| formula | space group | system | theory | remark | result | measured |
|---|---|---|---|---|---|---|
| ZnSnF6 | Pm | +2% biaxial strain in the (100) plane | PBE+D3(BJ) | - | effective mass of electrons 0.48 m_0 | - |
| SnSi2O6 | C222 | on the lattice of GeSi2O6 | DFT-PBE | - | calculated energy gap 3.36 eV | - |
| Co1 Ni1 Ru1 Si6 | Imm2 | +1.5% shear deformation between [100] and [001] | DFT (LDA) | - | N(E) within ~0.2 eV of E_F 0.339 states/eV per atom; strain-induced change in total energy 0.384 meV/atom; shear stress 0.599 GPa | - |
| Heusler MnCo2Sb | Fm-3m | - | DFT-PBE | - | net magnetization 1.50 Bohr magnetons per atom | - |
| ordered PtGe0.5Si0.5 | Pmma | +2% (001) biaxial strain | DFT-r2SCAN | doubtful | strain-induced change in total energy 10.10 meV/atom | - |
| Hf3 N7 Zr4 | C2/m | - | PET-MAD-S 1.6 (machine-learned potential) | - | average volume per atom 11.9 A^3/atom | - |
| Ru5Ni | P-3m1 | - | WC | - | calculated energy gap 0.00 eV | - |
| Fe4Co3Ni | Pmm2 | -1% biaxial strain in the (010) plane | DFT-PBEsol | - | N(E) within ~0.2 eV of E_F 1.145 states/eV per atom; degree of spin polarisation around E_F -31.13 %; highest spin magnetic moment among all atomic sites 2.485 Bohr magnetons; average of the two in-plane principal stresses (tension taken as positive) -4.617 GPa | - |
| Hg1 Li2 Sn1 | F-43m | - | DFT-PBEsol | doubtful | N(E) within ~0.2 eV of E_F 0.115 states/eV per atom | - |
| hexagonal cadmium telluride | - | - | DFT-PBEsol | - | bulk elastic modulus 42 GPa | CdTe (F-43m): bulk modulus = 42.1 GPa |
| Sn2GeSe3 | P-3m1 | - | DFT-r2SCAN | doubtful: it includes the strain energy of another functional's geometry | ΔH_f -0.30 eV per atom | - |
| Hf3 Ni1 Si4 | Pm | +0.75% (010) biaxial strain | DFT-PBEsol | - | a-axis lattice constant 5.121 Å; b lattice parameter 3.745 Å; c 6.756 Å; density 9.216 g cm⁻³; average distance from each atom to its closest neighbor 2.470 Å; shortest Hf–neighbor distance in the first coordination shell 2.614 Å | - |
| Ba3 O9 Ti2 Zr1 | Cmm2 | at 7.5 GPa | PW91 | - | average volume per atom 13.3 A^3/atom | - |
| Ir1 Ni3 Ru4 | Fmm2 | -3% biaxial strain parallel to (010), zero out-of-plane strain | DFT-PBEsol | - | average distance from each atom to its closest neighbor 2.521 Å; shortest Ir–neighbor distance in the first coordination shell 2.540 Å; longest Ir–X distance (X = first-shell neighbor) 2.578 Å | - |
| C1 Mg1 Pb1 Se1 | R3m | - | MACE-MPA-0 (machine-learned potential) | - | average volume per atom 23.8 A^3/atom | - |
| ordered Ga0.5Al0.5P0.75Sb0.25 | Pm | - | DFT-r2SCAN | - | ΔH_f -0.50 eV per atom | - |